Calculated properties

## bare W(110) surface, reaction [C2H6N]* + WF6 → F* + [C2H6N]WF5 at a full inhibitor layer of bis(dimethylamino)dimethylsilane (bound by SiMe2(NMe2)2 → SiC4H12N* + C2H6N*; 1.3 per nm²), A = 1.48 nm², P = 10 Pa
transition-state theory on r²SCAN+rVV10 results
remark: not checked against measurements; a lower path may exist; an unconfirmed saddle; other bonds change too; with estimated vibrations
lg(r_net / s⁻¹) per site, competing pathways excluded, T = 250 °C: 2.5
lg(r_net / s⁻¹) per site, competing pathways excluded, T = 400 °C: 3.2
lg(r_net / s⁻¹) per site, competing pathways excluded, T = 550 °C: 3.5